Simulation summary

formula & space group & theory & remark & total magnetic moment per atom [μ_B/atom] \\
\hline
CsS & Cm & DFT-r2SCAN & - & 0.00 \\
PtGaAlO5 & P-1 & DFT-r2SCAN & - & 0.00 \\
BaBi2SnS6 & P21/m & DFT-r2SCAN & - & 0.00 \\
Ga2O & P4/nmm & DFT-r2SCAN & - & 0.00 \\
V8Mn5Al3 & R3m & DFT-r2SCAN & - & 0.69 \\
ZrW2N4 & P-31m & r2SCAN+rVV10 & - & 0.00 \\
Sc2InN3 & Cmc21 & DFT-r2SCAN & - & 0.00 \\
PdPtZn2 & I4/mmm & BEEF-vdW & - & 0.00 \\
ordered Sc0.4Ga0.6N & P3m1 & DFT-r2SCAN & the magnetic order is undecided & 0.01 \\
KMgP & P4/nmm & r2SCAN+rVV10 & - & 0.00 \\
Mn3Al2C & P4132 & DFT-r2SCAN & - & 0.00 \\
Ba3B17O4 & Pmn21 & DFT-r2SCAN & - & 0.00 \\